formula & case & method & remark & O 1s binding energy (referenced to the vacuum level of the adsorbate-free surface, calibrated to one measured line) [eV] & O 1s chemical shift referenced to the substrate's own O 1s line [eV] \\
\hline
α-cristobalite SiO2 (101) with silanol number αOH = 4.9 nm⁻² (single silanols) & surface O atom (bonded to H and Si, and to Al of the adsorbate; 0.1 Å below the adsorbate-free surface's top heavy atom) beside reacted AlCl (turned into AlClHO (with OH from the slab, on O and Si)), coverage 0.61 per nm² & PBEsol ΔSCF on r2SCAN+rVV10 geometries & its lab check passed, but had no case like this; other products may be lower & 539.92 & 1.98 \\